formula & symmetry & system & functional & D(E) averaged from about 0.4 eV below to about 0.4 eV above EF [states/eV per atom] \\
\hline
ZrRhAl5 & No. 123 & substitutional zinc on the aluminum site (12-fold site), 2.5% Zn doping & PBEsol & 0.312 \\
Ti2C & No. 227 & substitutional sulfur on the carbon site, 6.25% S doping & LDA & 0.613 \\